Computed values

We ran r2SCAN on Sr2La6Cu3IrO16 in C2/m and found that its mean electron mass is 3.90 m_e.

When C14 CrBe2 is calculated with r2SCAN, the mean electron mass is 1.60 m_e.

We ran r2SCAN+rVV10 on LaAg3Se3 in R-3, no. 148 and found that its mean electron mass is 0.21 m_e.

We ran r2SCAN+rVV10 on LiCaBrCl2 in P21/m, no. 11 and found that its mean electron mass is 1.60 m_e.

We ran r2SCAN on Rb2Pd3US6 in Fmmm, no. 69 and found that its mean electron mass is 1.50 m_e.

We ran r2SCAN on LaY2PuO8 in Cmmm, no. 65 and found that its mean electron mass is 24.00 m_e.

When C6H14N8NiO2 in P21/c, no. 14 is calculated with r2SCAN+rVV10, the mean electron mass is 2.00 m_e.

We ran r2SCAN+U on BaCoF4 in I4/mcm, no. 140 and found that its mean electron mass is 5.20 m_e.

When C26H8F2N4S4 in P-1, no. 2 is calculated with r2SCAN+rVV10, the mean electron mass is 1.60 m_e.

We ran r2SCAN on Sr4CaFe2O6S2 in P-4m2, no. 115 and found that its mean electron mass is 16.00 m_e.

When Fr4Pd(PO4)2 in P-1, no. 2 is calculated with r2SCAN, the mean electron mass is 42.00 m_e.

We ran r2SCAN+rVV10 on Mo2TeSe3 in P3m1, no. 156 and found that its mean electron mass is 0.76 m_e.

When AgPb2IBr4 in C2/m, no. 12 is calculated with r2SCAN+rVV10, the mean electron mass is 0.55 m_e.

We ran r2SCAN on Sm2O2Se in P-3m1, no. 164 and found that its mean electron mass is 0.63 m_e.

We ran r2SCAN on BiCd2O2(AsO4) in Cmc21, no. 36 and found that its mean electron mass is 1.00 m_e.

When K3Al2Bi3 in Cmcm, no. 63 is calculated with r2SCAN+rVV10, the mean electron mass is 0.48 m_e.

We ran r2SCAN on Rb2PuAs2O6 in C2/m, no. 12 and found that its mean electron mass is 7.10 m_e.

We ran r2SCAN on RbLiMg(BH4)4 in Aea2, no. 41 and found that its mean electron mass is 1.10 m_e.

When SrAgZn2F8 in I-4, no. 82 is calculated with r2SCAN, the mean electron mass is 7.60 m_e.

We ran r2SCAN+rVV10 on C13H15O4P in P21, no. 4 and found that its mean electron mass is 4.10 m_e.

We ran r2SCAN+rVV10 on Cs2ZnGeCl6 in Fm-3m, no. 225 and found that its mean electron mass is 0.32 m_e.

When Ge3AsP2 in C2/m, no. 12 is calculated with r2SCAN+rVV10, the mean electron mass is 0.40 m_e.

When Sc3PuS6 in P21/m, no. 11 is calculated with r2SCAN, the mean electron mass is 1.90 m_e.

We ran r2SCAN on EuCuSeF in P4/nmm, no. 129 and found that its mean electron mass is 0.27 m_e.

When YTaCo2Sb2 in Pmn21, no. 31 is calculated with r2SCAN, the mean electron mass is 1.40 m_e.

When Cs2NaPu3O12 in R-3m is calculated with r2SCAN, the mean electron mass is 2.20 m_e.

When SrU2S6 in P-31m is calculated with r2SCAN+rVV10, the mean electron mass is 16.00 m_e.

We ran r2SCAN+rVV10 on Ba2GeAsN in P21/m, no. 11 and found that its mean electron mass is 0.27 m_e.

We ran r2SCAN+U on Ba2NiTeO6 in R-3m, no. 166 and found that its mean electron mass is 7.90 m_e.

We ran r2SCAN on Ba2Ti3O8 in C2/m, no. 12 and found that its mean electron mass is 3.30 m_e.

We ran r2SCAN+rVV10 on NaLi2IrCl8 in P-1, no. 2 and found that its mean electron mass is 13.00 m_e.

When Li3Ni(BO3)2 in P-1 is calculated with r2SCAN+U, the mean electron mass is 44.00 m_e.